Calculated properties

We ran r2SCAN+U on LiCrTcO4 (space group No. 20) and found that its mean atomic volume is 10.4 Å^3/atom.

When Ta2CAs (space group No. 194) is calculated with DFT (r2SCAN), the E_f is -0.67 eV atom⁻¹.

When CaLa2S4 (space group No. 55) is calculated with DFT (r2SCAN), the ρ_calc is 4.08 g/cm³ and the atomization energy per atom is 5.54 eV atom⁻¹. As measured, CaLa2S4 (Th3P4 type, I-43d) has a density of 4.48 g/cm³ (direct density measurement).

We ran r2SCAN+rVV10 on NaAgAl2Te4 (space group No. 82) and found that its net spin moment is 0.00 Bohr magnetons per atom.